Simulation summary

Crystal; Symmetry; Method; a [Å]; b [Å]; c-axis lattice parameter [Å]; Volumetric mass density [g/cm³]; Average nearest-neighbour interatomic distance [Å]; Interaxial angle β in the conventional cell [°]
monoclinic ordered In₀.₅Ga₀.₅Se; Cm, monoclinic; PBE+D3(BJ); 16.41; 3.887; 6.758; 5.327; 2.514; 97.91